{"formula": "amorphous InGaZnO4 (a-InGaZnO4)", "case": "O atom (neighbours Ga at 1.81 Å (which has 4 O), Zn at 1.96 Å (4 O), In at 2.00 Å (4 O); 2.56 Å from the defect) at an O vacancy (charge +2; the missing O was bonded to 2 In and 1 Zn; nearest metals In at 2.0 Å, In at 2.1 Å, Zn at 2.8 Å, Zn at 3.5 Å and Ga at 3.6 Å)", "xc": "LAK with a full core hole on r2SCAN geometries", "remark": "such values missed their lab check; a learned potential made the glass; includes a lasting rearrangement of the glass", "oxygen K-edge absorption threshold shift ΔE relative to the same atom in the absence of the defect [eV]": -0.96, "shift in the center of gravity of the O K-edge absorption relative to the same atom without the defect [eV]": -0.09}
{"formula": "amorphous oxide with a metal composition of In:Ga:Zn = 2:1:1", "case": "O atom (neighbours Zn at 1.93 Å (which has 4 O), Zn at 1.95 Å (4 O), In at 2.14 Å (6 O), Ga at 2.16 Å (5 O); 3.12 Å from the defect) at an O vacancy (charge 0; the missing O was bonded to 1 Ga and 2 Zn; nearest metals Ga at 1.6 Å, Zn at 1.6 Å, Zn at 2.8 Å, Zn at 3.0 Å and Zn at 3.3 Å)", "xc": "LAK with a full core hole on r2SCAN geometries", "remark": "such values missed their lab check; a learned potential made the glass", "oxygen K-edge absorption threshold shift ΔE relative to the same atom in the absence of the defect [eV]": 0.25, "shift in the center of gravity of the O K-edge absorption relative to the same atom without the defect [eV]": 0.24}
{"formula": "amorphous ternary oxide containing indium and zinc in a mole ratio of 1 to 3", "case": "O atom (neighbours Zn at 1.87 Å (which has 3 O), Zn at 2.06 Å (5 O), In at 2.09 Å (5 O), Zn at 2.13 Å (5 O); 2.45 Å from the defect) at an O vacancy (charge +2; the missing O was bonded to 1 In and 3 Zn; nearest metals Zn at 2.0 Å, Zn at 2.3 Å, In at 2.6 Å, Zn at 2.7 Å and Zn at 3.3 Å)", "xc": "r2SCAN with half a core hole", "remark": "such values missed their lab check; a learned potential made the glass", "oxygen K-edge absorption threshold shift ΔE relative to the same atom in the absence of the defect [eV]": -0.01, "shift in the center of gravity of the O K-edge absorption relative to the same atom without the defect [eV]": 0.14}
{"formula": "amorphous In-Ga oxide (In:Ga = 3:1)", "case": "O atom (neighbours Ga at 1.91 Å (which has 5 O), Ga at 1.93 Å (5 O), In at 2.13 Å (5 O); 3.03 Å from the defect) at an O vacancy (charge 0; the missing O was bonded to 1 In and 2 Ga; nearest metals Ga at 2.0 Å, In at 2.0 Å, Ga at 2.7 Å, Ga at 3.2 Å and In at 3.5 Å)", "xc": "r2SCAN with half a core hole", "remark": "such values missed their lab check; a learned potential made the glass", "oxygen K-edge absorption threshold shift ΔE relative to the same atom in the absence of the defect [eV]": 0.28, "shift in the center of gravity of the O K-edge absorption relative to the same atom without the defect [eV]": 0.04}
{"formula": "amorphous oxide with a metal composition of In:Ga:Zn = 3:1:1", "case": "O atom (neighbours Ga at 1.89 Å (which has 4 O), Zn at 1.97 Å (3 O), Zn at 2.09 Å (5 O), In at 2.16 Å (5 O); 2.58 Å from the defect) at an O vacancy (charge +2; the missing O was bonded to 2 In and 2 Zn; nearest metals In at 2.2 Å, In at 2.3 Å, Zn at 2.4 Å, Zn at 2.8 Å and Zn at 3.0 Å)", "xc": "LAK with a full core hole on r2SCAN geometries", "remark": "such values missed their lab check; a learned potential made the glass", "oxygen K-edge absorption threshold shift ΔE relative to the same atom in the absence of the defect [eV]": -0.26, "shift in the center of gravity of the O K-edge absorption relative to the same atom without the defect [eV]": -0.10}
{"formula": "amorphous oxide with a metal composition of In:Ga:Zn = 5:1:6", "case": "O atom (neighbours Ga at 1.87 Å (which has 4 O), Zn at 2.01 Å (4 O), In at 2.09 Å (5 O); 2.37 Å from the defect) at an O vacancy (charge +2; the missing O was bonded to 2 In and 1 Zn; nearest metals Zn at 2.1 Å, In at 2.4 Å, In at 2.4 Å, Zn at 3.0 Å and In at 3.3 Å)", "xc": "LAK with a full core hole on r2SCAN geometries", "remark": "such values missed their lab check; a learned potential made the glass; includes a lasting rearrangement of the glass", "oxygen K-edge absorption threshold shift ΔE relative to the same atom in the absence of the defect [eV]": -0.54, "shift in the center of gravity of the O K-edge absorption relative to the same atom without the defect [eV]": -0.14}
{"formula": "amorphous oxide with a metal composition of In:Ga:Zn = 4:2:3", "case": "O atom (neighbours In at 2.16 Å (which has 5 O), In at 2.27 Å (5 O), In at 2.29 Å (6 O), In at 2.38 Å (6 O); 2.02 Å from the defect) at an O vacancy (charge +2; the missing O was bonded to 3 In and 1 Ga; nearest metals In at 2.0 Å, In at 2.4 Å, In at 2.7 Å, Ga at 2.9 Å and In at 3.2 Å)", "xc": "r2SCAN with a full core hole", "remark": "such values missed their lab check; a learned potential made the glass", "oxygen K-edge absorption threshold shift ΔE relative to the same atom in the absence of the defect [eV]": -0.24, "shift in the center of gravity of the O K-edge absorption relative to the same atom without the defect [eV]": -0.38}
{"formula": "amorphous oxide with a metal composition of In:Ga:Zn = 3:1:2", "case": "hydroxyl's O at interstitial H (charge +1)", "xc": "r2SCAN with a full core hole", "remark": "such values missed their lab check; a learned potential made the glass; some sites include a lasting rearrangement of the glass", "chemical shift of the O K-edge NEXAFS onset from the same atom's defect-free value, mean across 16 sites [eV]": 1.90, "O K-edge absorption onset shift relative to the same atom without the defect, minimum over 16 sites [eV]": 0.89, "ΔE_onset (O K-edge XAS, same atom with defect minus without, max over 16 sites) [eV]": 2.41, "1σ scatter of the energy shift of the O K-edge XAS onset over 16 sites [eV]": 0.37, "mean change in the oxygen K-edge X-ray absorption onset energy of the same atom on introducing the defect (6 sites coordinated to 2 In and 1 Zn) [eV]": 1.85, "shift of the onset of the O K-edge absorption (relative to the same atom without the defect, mean over the 3 sites where it's bonded to 3 In) [eV]": 2.29}
{"formula": "amorphous In-Ga-Zn oxide (In:Ga:Zn = 1:1:2)", "case": "O atom (of a hydroxyl; neighbours Ga at 1.91 Å (which has 4 O), Zn at 2.00 Å (4 O); H at 0.968 Å; 0.97 Å from the defect) at interstitial H (charge +1; as a hydroxyl; nearest metals Ga at 2.4 Å, Zn at 2.5 Å, Ga at 3.2 Å, In at 3.3 Å and In at 3.6 Å)", "xc": "LAK with a full core hole on r2SCAN geometries", "remark": "such values missed their lab check; a learned potential made the glass", "oxygen K-edge absorption threshold shift ΔE relative to the same atom in the absence of the defect [eV]": 2.01, "shift in the center of gravity of the O K-edge absorption relative to the same atom without the defect [eV]": 0.92}
{"formula": "amorphous oxide with a metal composition of In:Ga:Zn = 2:1:2", "case": "O atom (of a hydroxyl; neighbours Zn at 1.92 Å (which has 4 O), In at 2.18 Å (5 O); H at 0.990 Å; 0.99 Å from the defect) at interstitial H (charge +1; as a hydroxyl; nearest metals Zn at 2.4 Å, In at 2.5 Å, Ga at 2.5 Å, Ga at 2.5 Å and Zn at 2.6 Å)", "xc": "LAK with a full core hole on r2SCAN geometries", "remark": "such values missed their lab check; a learned potential made the glass", "oxygen K-edge absorption threshold shift ΔE relative to the same atom in the absence of the defect [eV]": 1.37, "shift in the center of gravity of the O K-edge absorption relative to the same atom without the defect [eV]": 0.60}
{"formula": "amorphous oxide with a metal composition of In:Ga:Zn = 1:1:4", "case": "O atom (neighbours Zn at 1.94 Å (which has 4 O), Zn at 1.95 Å (4 O), Zn at 2.01 Å (4 O), Zn at 2.02 Å (3 O); 2.6 Å from the defect) at an O vacancy (charge 0; the missing O was bonded to 1 In and 3 Zn; nearest metals Zn at 1.5 Å, Zn at 1.7 Å, In at 1.9 Å, Zn at 2.5 Å and Zn at 3.6 Å)", "xc": "r2SCAN with a full core hole", "remark": "such values missed their lab check; a learned potential made the glass", "oxygen K-edge absorption threshold shift ΔE relative to the same atom in the absence of the defect [eV]": -0.06, "shift in the center of gravity of the O K-edge absorption relative to the same atom without the defect [eV]": -0.22}
{"formula": "amorphous In-Ga-Zn oxide (In:Ga:Zn = 1:2:1)", "case": "O atom (neighbours Zn at 1.87 Å (which has 3 O), Ga at 1.88 Å (5 O), Zn at 2.09 Å (4 O), In at 2.36 Å (6 O); 2.41 Å from the defect) at an O vacancy (charge +2; the missing O was bonded to 1 Ga and 3 Zn; nearest metals Zn at 2.2 Å, Zn at 2.4 Å, Ga at 2.7 Å, Zn at 2.9 Å and In at 3.5 Å)", "xc": "LAK with a full core hole on r2SCAN geometries", "remark": "such values missed their lab check; a learned potential made the glass", "oxygen K-edge absorption threshold shift ΔE relative to the same atom in the absence of the defect [eV]": -0.02, "shift in the center of gravity of the O K-edge absorption relative to the same atom without the defect [eV]": -0.31}
{"formula": "amorphous Ga2O3 (a-Ga2O3)", "case": "O atom (neighbours Ga at 1.90 Å (which has 4 O), Ga at 1.91 Å (4 O), Ga at 1.96 Å (5 O); 2.48 Å from the defect) at an O vacancy (charge +2; the missing O was bonded to 3 Ga; nearest metals Ga at 2.3 Å, Ga at 2.4 Å, Ga at 2.7 Å, Ga at 3.0 Å and Ga at 3.3 Å)", "xc": "r2SCAN with half a core hole", "remark": "such values missed their lab check; a learned potential made the glass", "oxygen K-edge absorption threshold shift ΔE relative to the same atom in the absence of the defect [eV]": -0.14, "shift in the center of gravity of the O K-edge absorption relative to the same atom without the defect [eV]": -0.39}
{"formula": "amorphous ternary oxide containing indium and zinc in a mole ratio of 1 to 1", "case": "O atom (of a hydroxyl; neighbours In at 2.09 Å (which has 5 O), Zn at 2.21 Å (5 O), In at 2.24 Å (6 O); H at 1.005 Å; 1.0 Å from the defect) at interstitial H (charge +1; as a hydroxyl; nearest metals In at 2.5 Å, In at 2.7 Å, In at 2.7 Å, Zn at 2.8 Å and Zn at 2.9 Å)", "xc": "r2SCAN with half a core hole", "remark": "such values missed their lab check; a learned potential made the glass; includes a lasting rearrangement of the glass", "oxygen K-edge absorption threshold shift ΔE relative to the same atom in the absence of the defect [eV]": 2.09, "shift in the center of gravity of the O K-edge absorption relative to the same atom without the defect [eV]": 1.49}